Simulation summary

r2SCAN+D3(BJ) run on CdI2-type MgI2 (space group No. 164), sheet, 1 layer thick finished: average electron effective mass = 0.40 m_e
PBE+D3(BJ) run on 1T-SnSe2, sheet, thickness of 2 layers finished: energy of cleavage = 0.37 J m-2
DFT (LDA) run on tetragonal CdGa2GeN4 (space group No. 82), Ag_Cd, +1.5% biaxial strain in the (001) plane, 1/4 doping (remark: doubtful: it includes the strain energy of another functional's geometry) finished: ΔE_sub = 2.28 eV
HSE06@PBE run on trigonal InGaAlAs3(11-20) (space group No. 156), thickness t = 4.1 Å finished: theoretical Eg^dir = 2.455 eV
HSE06@PBE run on tetragonal rutile SnO2 finished: theoretical Eg^dir = 2.764 eV; vs lab value: band gap 3.6 eV (bulk)
r2SCAN+D3(BJ) run on orthorhombic GaTeCl (space group No. 58), sheet, 1 layer thick finished: average electron effective mass = 0.31 m_e
PBE+D3(BJ) run on monoclinic CaCdCl4 (space group No. 12) finished: E_form = -1.87 eV per atom
DFT-PBEsol run on Y2AlSi2 (space group Immm), (100) surface, 6.1 Å film finished: workfunction = 3.37 eV
DFT-PBE run on Ga6PAs5 (space group Cm), (010) surface, 12.1 Å film finished: theoretical Eg^dir = 1.003 eV
DFT-PBEsol run on orthorhombic ordered Hf0.25Zr0.25Ti0.5N (space group No. 47), v_N^0 (next to 2 Hf and 4 Ti), 32-atom supercell, elemental reference states finished: defect formation energy = 2.98 eV
DFT-PBEsol run on tetragonal MgNiO2 (space group No. 123) (remark: doubtful) finished: largest on-site spin moment = 0.279 μ_B
HSE06@PBE run on Li3Sb (space group Fm-3m), (110) surface, 9.2 Å film finished: electron affinity (EA) = 2.63 eV; vs lab value: Li3Sb (hexagonal, P63/mmc): electron affinity 2.9 eV (n-type)